First-principles data

Crystal	Space group	experiment	Theory	Remark	E_form [eV per atom]
Cu2 Nb1	I4/mmm, No. 139	-	rMS-RPBEl	-	0.1
Y2ZnAl	P4/mmm	-	DFT (r2SCAN)	-	-0.4
ordered AlP0.4Sb0.6	R3m, No. 160	-	PET-MAD-S 1.6 (machine-learned potential)	-	-0.4
O4 P1 Sc1	P21/c, No. 14	-	RPA@r²SCAN	-	-2.7
In4GaPAs4	Imm2	-	DFT (r2SCAN)	-	-0.4
Al1 Cu1 In4 Se8	P-42m, No. 111	-	DFT-PBEsol	-	-0.5
Au1 Cu1 La1 Mg1	R3m, No. 160	-	N12	-	-0.4
Al4 In3 P7	R3m, No. 160	-	DFT (r2SCAN)	-	-0.6
Sc2C	I41/amd	-	MACE-MPA-0 (machine-learned potential)	-	-0.5
Ag1 S1 Sc1 Se1	R3m, No. 160	-	r²SCAN-L	-	-1.3
F4 Rb2 Ta1	Fmmm, No. 69	-	r²SCAN+D3(BJ)	doubtful: it includes the strain energy of another functional's geometry	-2.3
F6 Sn1 Ta1	Fm-3m, No. 225	-	DFT-PBEsol	-	-2.6
Sc2PdCu	P4/mmm	-	DFT-PBEsol	-	-0.6
Ag2 Cd1 Cl6 Ge1	R3, No. 146	-	DFT (LDA)	doubtful: it includes the strain energy of another functional's geometry	-0.8
ZrAgZn2	Fm-3m	-	r²SCAN-L	doubtful: it includes the strain energy of another functional's geometry	-0.1
F2 In1 Lu1 O2	Pc, No. 7	-	DFT-PBEsol	-	-2.9
Al1 Ba1 Cu2	R-3m, No. 166	-	PET-MAD-S 1.6 (machine-learned potential)	-	-0.2
Li2Cu2TiS4	I-42m	-	hybrid DFT (HSE06)	-	-1.1
Mn1 Sn2	P4/mmm, No. 123	Mn1 Sn2 (tetragonal, I4/mcm): formation enthalpy -27.4 kJ/mol (298 K)	DFT (LDA)	not the ground state	0.3
Li1 Sn2 Y1	I4/mmm, No. 139	-	r²SCAN+D3(BJ)+SOC	-	-0.6
Ag1 Ca1 Sb1	P63mc, No. 186	-	PBEsol+D3(BJ)	-	-0.8
Hf1 Mo2 Ta1	P4/mmm, No. 123	-	OFR2	-	-0.1
Hf1 Mg1 N2	I41/amd, No. 141	-	MACE-MPA-0 (machine-learned potential)	-	-1.5
Au5 P1 Si1	P4/mmm, No. 123	-	rMS-RPBEl	doubtful: it includes the strain energy of another functional's geometry	0.2